First-principles data

1. amorphous HfO2 surface at a coverage of 6.7 OH per nm², surface O atom (bonded to 2 H and Hf; donating an H bond to O; 0.1 Å below the adsorbate-free surface's top heavy atom) beside reacted SiI4 (split into I3Si (on O) and I (on Hf)), adsorbate coverage of 0.84 per nm²: r2SCAN ΔSCF on r2SCAN+rVV10 geometries (remark: its lab check passed, but had no case like this; one small patch, and a learned potential made the glass; other products may be lower) O 1s core ionization energy (relative to the vacuum level of the surface with no adsorbate, calibrated using one experimental peak) 538.51 eV, O 1s binding energy shift relative to the substrate peak 4.16 eV, O 1s CLS in the initial-state approximation, relative to the substrate peak 2.36 eV, final-state term of ΔEB(O 1s) relative to the substrate peak 1.80 eV
2. amorphous SiO2 surface with Si-CH3 species at an areal density of 4.1 nm⁻², surface O atom (bonded to Si, and to N of the adsorbate; 1.6 Å below the adsorbate-free surface's top heavy atom) beside adsorbed atomic N, adsorbate coverage of 0.69 per nm²: r2SCAN ΔSCF on r2SCAN+rVV10 geometries (remark: its lab check passed, but had no case like this; one small patch, and a learned potential made the glass; at best metastable, as a reacted form is lower; a bond of the surface opens) O 1s core ionization energy (relative to the vacuum level of the surface with no adsorbate, calibrated using one experimental peak) 537.98 eV, O 1s binding energy shift relative to the substrate peak 0.64 eV, O 1s CLS in the initial-state approximation, relative to the substrate peak 1.10 eV, final-state term of ΔEB(O 1s) relative to the substrate peak -0.46 eV